We ran rev-vdW-DF2 on RuCl on the mixed aluminum/ruthenium-terminated RuAl (110) surface and found that its shortest Ru_ads–Ru_surf distance is 2.34 angstrom, its minimum adsorbate–surface Ru–Al distance is 2.63 angstrom and its ruthenium–chlorine bond length in the adsorbate is 2.23 angstrom. When Ru(CH3NC(CH3)NCH2)(Me-amd) adsorbed on Ru(10-15) (Me-amd: N,N'-dimethylacetamidinate) is calculated with rev-vdW-DF2, the shortest Ru_ads–Ru_surf distance is 2.48 angstrom, the minimum adsorbate–surface N–Ru distance is 2.10 angstrom, the ruthenium–carbon bond length in the adsorbate is 2.07 angstrom, the longest intra-adsorbate C-N bond length is 1.47 angstrom, the C-C bond length of the adsorbed species is 1.50 angstrom and the ruthenium–nitrogen bond length in the adsorbate is 2.19 angstrom.